With r2SCAN, we obtain for ZrTi2Rh2In3 in Amm2 a plasma energy ħω_p of 2.76 eV, a root-mean-square Fermi velocity of 3.88 ×10⁵ m/s, a resistivity–mean free path product (ρλ) of 27.1 ×10⁻¹⁶ Ω m², a lowest plasma frequency ω_p of 1.91 eV, a largest intraband plasma frequency of 3.90 eV and a resistivity scaling figure of merit ρλ for the best axis of 14.7 ×10⁻¹⁶ Ω m².
Calculations on TiCu5Zn4 in P4/mmm with r2SCAN yield a plasma energy ħω_p of 6.54 eV, a root-mean-square Fermi velocity of 7.60 ×10⁵ m/s, a resistivity–mean free path product (ρλ) of 9.18 ×10⁻¹⁶ Ω m², a lowest plasma frequency ω_p of 5.06 eV, a largest intraband plasma frequency of 7.17 eV and a resistivity scaling figure of merit ρλ for the best axis of 7.80 ×10⁻¹⁶ Ω m².
Calculations on Au₆Mg₂Ca in Immm with r2SCAN yield a plasma energy ħω_p of 5.80 eV, a root-mean-square Fermi velocity of 8.85 ×10⁵ m/s, a resistivity–mean free path product (ρλ) of 14.1 ×10⁻¹⁶ Ω m², a lowest plasma frequency ω_p of 4.75 eV, a largest intraband plasma frequency of 6.42 eV and a resistivity scaling figure of merit ρλ for the best axis of 12.0 ×10⁻¹⁶ Ω m².
With r2SCAN, we obtain for AuPt₂Ti in P4/mmm a plasma energy ħω_p of 4.35 eV, a root-mean-square Fermi velocity of 5.49 ×10⁵ m/s, a resistivity–mean free path product (ρλ) of 15.2 ×10⁻¹⁶ Ω m², a lowest plasma frequency ω_p of 3.50 eV, a largest intraband plasma frequency of 4.72 eV and a resistivity scaling figure of merit ρλ for the best axis of 12.6 ×10⁻¹⁶ Ω m².
With r2SCAN, we obtain for Cu₅Ni in C2/m a plasma energy ħω_p of 6.75 eV, a root-mean-square Fermi velocity of 7.01 ×10⁵ m/s, a resistivity–mean free path product (ρλ) of 7.77 ×10⁻¹⁶ Ω m², a lowest plasma frequency ω_p of 6.66 eV, a largest intraband plasma frequency of 6.79 eV and a resistivity scaling figure of merit ρλ for the best axis of 7.63 ×10⁻¹⁶ Ω m².
With r2SCAN, we obtain for Zn₂Ag₂Sr₃ in C2/m a plasma energy ħω_p of 3.46 eV, a root-mean-square Fermi velocity of 4.57 ×10⁵ m/s, a resistivity–mean free path product (ρλ) of 21.3 ×10⁻¹⁶ Ω m², a lowest plasma frequency ω_p of 2.50 eV, a largest intraband plasma frequency of 3.92 eV and a resistivity scaling figure of merit ρλ for the best axis of 16.4 ×10⁻¹⁶ Ω m².
With r2SCAN, we obtain for Pt₂Ni₉Fe in P4/mmm a plasma energy ħω_p of 5.53 eV, a root-mean-square Fermi velocity of 3.74 ×10⁵ m/s, a resistivity–mean free path product (ρλ) of 8.61 ×10⁻¹⁶ Ω m², a lowest plasma frequency ω_p of 5.36 eV, a largest intraband plasma frequency of 5.61 eV and a resistivity scaling figure of merit ρλ for the best axis of 7.82 ×10⁻¹⁶ Ω m².
Calculations on Sn₆CuSc₂ in Cmmm with r2SCAN yield a plasma energy ħω_p of 4.30 eV, a root-mean-square Fermi velocity of 7.45 ×10⁵ m/s, a resistivity–mean free path product (ρλ) of 21.4 ×10⁻¹⁶ Ω m², a lowest plasma frequency ω_p of 3.01 eV, a largest intraband plasma frequency of 5.01 eV and a resistivity scaling figure of merit ρλ for the best axis of 15.8 ×10⁻¹⁶ Ω m².
With r2SCAN, we obtain for LaCa₂Ba in R3m a plasma energy ħω_p of 1.22 eV, a root-mean-square Fermi velocity of 2.50 ×10⁵ m/s, a resistivity–mean free path product (ρλ) of 86.4 ×10⁻¹⁶ Ω m², a lowest plasma frequency ω_p of 0.62 eV, a largest intraband plasma frequency of 1.43 eV and a resistivity scaling figure of merit ρλ for the best axis of 63.7 ×10⁻¹⁶ Ω m².
With r2SCAN+rVV10, we obtain for Bi₃Te₂S in P-3m1 a plasma energy ħω_p of 0.31 eV, a root-mean-square Fermi velocity of 2.74 ×10⁵ m/s, a lowest plasma frequency ω_p of 0.08 eV and a largest intraband plasma frequency of 0.37 eV.
Calculations on Zn₃Ni₂Ca₂ in C2/m with r2SCAN yield a plasma energy ħω_p of 4.39 eV, a root-mean-square Fermi velocity of 5.08 ×10⁵ m/s, a resistivity–mean free path product (ρλ) of 13.9 ×10⁻¹⁶ Ω m², a lowest plasma frequency ω_p of 3.15 eV, a largest intraband plasma frequency of 4.91 eV and a resistivity scaling figure of merit ρλ for the best axis of 11.4 ×10⁻¹⁶ Ω m².
With r2SCAN, we obtain for IrRhBa₂ in Amm2 a plasma energy ħω_p of 2.86 eV, a root-mean-square Fermi velocity of 4.41 ×10⁵ m/s, a resistivity–mean free path product (ρλ) of 28.8 ×10⁻¹⁶ Ω m², a lowest plasma frequency ω_p of 2.06 eV, a largest intraband plasma frequency of 3.88 eV and a resistivity scaling figure of merit ρλ for the best axis of 17.9 ×10⁻¹⁶ Ω m².